Computed values

| formula | method | differential O chemisorption energy (1/2 → 1 ML) [eV] |
|---|---|---|
| O on Cu/Cu/Ni(111) (ε = +3%) | HSE06 (VASP, free layers: 2, k points: 12, layers: 4) | 1.82 |
| O adsorbed on monolayer Al on Ag(111) under +3% strain | RPA (VASP) | -6.02 |
| oxygen on a monolayer of Pd on Pd on Pt(111) at +2.2% strain | RPA (GPAW) | 0 |
| chemisorbed oxygen on Pd/Al(111) capped with one monolayer of Al (+2% strain) | HSE06 (our DFT code) | -5.57 |
| O adsorbed on monolayer Al on W(110) under -3.2% strain | HSE06 (VASP, free layers: 2, layers: 4, spin orbit: False) | -4.59 |